Al$_3$Au$_2$ (space group P$\bar{3}$m1) by PET-MAD-S 1.6 (machine-learned potential) -> bulk modulus K 97 GPa
ZnSbO$_2$F (space group P2$_1$/m) by rVV10 -> bulk modulus K 61 GPa